First-principles data

Crystal	System	Theory	Remark	Result
Si(111), with one F on each top Si atom	etch step (*Si)2SiF2 → the surface without it + SiF2(g) (SiF2 leaving; once the site has reacted with 1 F2), 1.15 nm² cell	RPBE//r2SCAN+rVV10	r2SCAN+rVV10 missed its lab check on barriers; a lower path may exist; an adsorbed atom starts beneath the surface	energy barrier 1.79 eV
single-silanol-terminated (101) surface of α-cristobalite SiO2 with a hydroxyl density of 4.9 nm⁻²	etch step (*O)SiF3 + HF(g) → *OH + SiF4(g) (HF breaking the last Si-O back bond), A_cell = 1.63 nm²	r2SCAN+rVV10	this method missed its lab check on barriers	activation energy from the adsorbed state 1.19 eV; energy of the transition state with respect to the infinitely separated reactants 0.55 eV; E(TS) − E(adsorbed products) 0.93 eV
fluorinated In2O3(111) surface of the bixbyite phase at a F coverage of 3.4 nm⁻²	ligand transfer F* + SiCl4 → Cl* + SiFCl3, which hands Cl to a top In atom (originally bonded to 3 O and 3 F), 1.78 nm² slab cell	r2SCAN+rVV10	this method missed its lab check on barriers	activation energy from the adsorbed state 0.76 eV; ETS − E_separated reactants 0.26 eV; reverse reaction barrier with the products still adsorbed 1.75 eV; overall energy barrier, desorption included (largest energy rise from any state to any later state) 0.76 eV
bare Mo(110)	reaction Hhfac → C5HF6O2* + H* (by C-H scission; Hhfac = hexafluoroacetylacetone (enol)), 1.12 nm² cell	r2SCAN+rVV10	this method missed its lab check on barriers	activation barrier from the adsorbed state 0.71 eV; energy of the transition state with respect to the separated reactants -2.94 eV
(100) surface of Si0.5Ge0.5 in the 2×1 reconstruction with one H at each end of every dimer	etch step (*Si)2(*SiH)Ge(OH) + H2O(g) + H2O(g) → (*Si)(*SiH)Ge(OH)2 + *SiH + H2O(g) (H2O breaking the Ge-Si back bond, with a second H2O as the proton's relay), site: Ge, initial bonds: O 1.81 Å, Si 2.40 Å, Si 2.41 Å, Si 2.46 Å, bond broken: 2.41 Å, cell area: 1.22 nm²	HSE06-D3(BJ)//r2SCAN+rVV10 with a ωB97M-V cluster correction	r2SCAN+rVV10 missed its lab check on barriers; one random arrangement of the alloy	activation energy from the adsorbed state 2.34 eV; energy of the transition state with respect to the infinitely separated reactants 1.42 eV; E(TS) − E(adsorbed products) 1.59 eV
TiN(111) slab with NH groups filling all the positions that would continue the N sublattice	reaction N-H* + MoCl5 → N-MoCl4* + HCl, in-plane cell area 0.93 nm²	optB88-vdW//r2SCAN+rVV10	r2SCAN+rVV10 missed its lab check on barriers; a lower path may exist; crowded by its periodic images; the adsorbed molecule is an ion	activation barrier from the adsorbed state 1.55 eV
amorphous MgSiO3	reaction Si-O + HF → Si-F + H-O of one molecule with one Si-O bond, at one 1.59 Å bond picked for a low transition state, with the attacked Si bonded to 4 O, and the leaving O to 1 Si and 2 Mg at angles of 90° and 135° to the bond	PBE0-D3(BJ) on r2SCAN+rVV10 geometries	barely checked against measurements; a learned potential made the glass; other bonds change too; probably about 0.2 eV too low, to judge by coupled cluster on molecules; the search is unsure in glasses with a metal; the highest of 2 saddles; includes the molecule's move from another atom, where it may react more easily; the attacked bond doesn't fully break	reaction barrier measured from the molecule's most stable state beside the bond 0.77 eV
(11-20) surface of α-AlF3	ligand transfer F* + Sn(acac)2 → acac* + SnF(acac), which hands acac to a top Al atom (originally bonded to 5 F), 1.39 nm² slab cell	HSE06-D3(BJ)//r2SCAN+rVV10	r2SCAN+rVV10 missed its lab check on barriers; a higher saddle may lie on the way; a lower path may exist; the saddle may be that of another motion	activation energy from the adsorbed state 1.12 eV; ETS − E_separated reactants -1.19 eV; reverse activation energy from an intermediate 1.16 eV
amorphous HfO2 with 6.7 OH per 100 Å² of surface	reaction O-H* + AsH3 → O-AsH2* + H2, in-plane cell area 1.19 nm²	rev-vdW-DF2//r2SCAN+rVV10	r2SCAN+rVV10 missed its lab check on barriers; a lower path may exist; one patch of a glass that a learned potential made	activation barrier from the adsorbed state 2.22 eV; energy of the transition state with respect to the separated reactants 1.80 eV
clean Si(001)-(2×1) with one C substituted at the closest like top-layer site that is not bonded to the reaction site	reaction BH3(g) → BH2* + H* (dissociative adsorption) at the two atoms of one dimer (bare Si and bare Si), in-plane supercell area 2.36 nm²	rev-vdW-DF2//r2SCAN+rVV10	r2SCAN+rVV10 missed its lab check on barriers	activation energy from the adsorbed state 0.06 eV; ETS − E(separated reactants) -1.91 eV; energy barrier of the reverse step 0.04 eV
clean AlN (11-20) facet	reaction Ga (adatom) + Al (top layer) → Ga (top layer) + Al (adatom) (an adatom's exchange into the top layer), in-plane supercell area 1.07 nm²	RPBE//r2SCAN+rVV10	not checked against measurements	activation energy Ea 2.63 eV; energy barrier of the reverse step 0.79 eV
a-Si3N4	reaction Si-N + NH3 → Si-NH2 + H-N of one molecule with one Si-N bond, a single typical 1.74 Å bond between the attacked Si (bound to 4 N) and the leaving N (bound to 3 Si, angles to the bond 118° and 124°)	r2SCAN+rVV10	barely checked against measurements; a learned potential made the glass; other bonds change too; probably about 0.2 eV too low, to judge by coupled cluster on molecules; the highest of 2 saddles; includes the molecule's move from another atom, where it may react more easily; the attacked bond doesn't fully break; a higher saddle may lie on the way	reaction barrier measured from the molecule's most stable state beside the bond 1.43 eV
clean copper (110) surface	reaction aniline → C6H6N* + H* (by C-H scission), in-plane cell area 1.08 nm²	RPBE//r2SCAN+rVV10	r2SCAN+rVV10 missed its lab check on barriers	activation barrier from the adsorbed state 1.13 eV; energy of the transition state with respect to the separated reactants 1.51 eV
amorphous Al2O3 with 7.2 OH per 100 Å² of surface	reaction O-[C3H9Si]* + Mo(NtBu)2(NMe2)2 → O-Mo(NtBu)2(NMe2)* + [C3H9Si]NMe2 (Mo(NtBu)2(NMe2)2 = bis(tert-butylimido)bis(dimethylamido)molybdenum) at a full inhibitor layer of (dimethylamino)trimethylsilane (bound by SiMe3(NMe2) + H* → SiC3H9* + C2H7N; 2.7 per nm²), in-plane cell area 1.11 nm²	r2SCAN+rVV10	not checked against measurements; crowded by its periodic images; one patch of a glass that a learned potential made; the slab has a lower form	activation barrier from the adsorbed state 2.21 eV
hydrogenated amorphous silicon carbonitride (SiCN:H) with 21% H (modelled as Si46N32C26H28)	reaction Si-N + HF → Si-F + H-N of one molecule with one Si-N bond, at the bond with the lowest transition state found	rev-vdW-DF2 on r2SCAN+rVV10 geometries	barely checked against measurements; the glass is a bond-switching model; this glass's gap and easiest reactions may be those of defects; probably about 0.2 eV too low, to judge by coupled cluster on molecules	reaction barrier measured from the molecule's most stable state beside the bond 0.23 eV
pristine Ru(0001) surface	reaction WCl5 → WCl4* + Cl* (dissociative adsorption), in-plane supercell area 1.01 nm²	rev-vdW-DF2//r2SCAN+rVV10	r2SCAN+rVV10 missed its lab check on barriers	activation energy from the adsorbed state 0.17 eV; ETS − E(separated reactants) -4.55 eV